Compound, Symmetry, Case, Theory, Remark, Result
Mo3Al2C, P4132, "(001) surface, 3.4 Å film", HSE06 hybrid DFT, -, density of states within about 0.2 eV of the Fermi level 0.543 states/eV per atom
TiSn₃S₂Se₆, Cm, "2D sheet, 2 layers", rVV10, -, density of states within about 0.2 eV of the Fermi level 0.171 states/eV per atom
Y₄Au₃Zn(110) slab, P4/mmm, 7.5 Å film, HSE12s, doubtful, density of states within about 0.2 eV of the Fermi level 0.723 states/eV per atom
Sc4AsSe4, I4/m, "(110) surface, 12.0 Å film", r2SCAN meta-GGA, -, density of states within about 0.2 eV of the Fermi level 0.315 states/eV per atom
Pd5Au, Cmmm, -, r²SCAN+SOC, -, density of states within about 0.2 eV of the Fermi level 1.623 states/eV per atom
LaNi₂Ga(101̄0) slab, P6₃/mmc, 7.2 Å film, HSEsol, doubtful, density of states within about 0.2 eV of the Fermi level 0.442 states/eV per atom
Au₂SiTe₄, I4̄2m, -, vdW-DF3-opt2, -, density of states within about 0.2 eV of the Fermi level 0.646 states/eV per atom
AlB2-type ScB2, P6/mmm, -, r2SCAN meta-GGA, -, density of states within about 0.2 eV of the Fermi level 0.281 states/eV per atom; mean Fermi velocity 6.311 10⁵ m/s
Ti3SiO, Cmcm, "(110) surface, 11.9 Å film", BEEF-vdW, -, density of states within about 0.2 eV of the Fermi level 0.678 states/eV per atom
Zr₂Sn(110) slab, I4/mmm, 13.1 Å film, DFT (PBEsol), -, density of states within about 0.2 eV of the Fermi level 1.223 states/eV per atom
RuRh(101̄0) slab, P3̄m1, 9.3 Å film, r2SCAN meta-GGA, -, density of states within about 0.2 eV of the Fermi level 1.341 states/eV per atom
Sb4Se3Te3, Immm, "(010) surface, 6.0 Å film", DFT-LDA, doubtful, density of states within about 0.2 eV of the Fermi level 0.745 states/eV per atom
Zr₂ZnN(001) slab, Cmcm, 6.6 Å film, r²SCAN+SOC, -, density of states within about 0.2 eV of the Fermi level 0.582 states/eV per atom
V3C2, R-3c, "(0001) surface, 9.1 Å film", r2SCAN meta-GGA, -, density of states within about 0.2 eV of the Fermi level 0.770 states/eV per atom
SrCaCu2P2, P-3m1, -, r²SCAN+rVV10, -, density of states within about 0.2 eV of the Fermi level 0.096 states/eV per atom
NiAlGe, F4̄3m, -, DFT-LDA, -, density of states within about 0.2 eV of the Fermi level 0.340 states/eV per atom; mean Fermi velocity 9.013 10⁵ m/s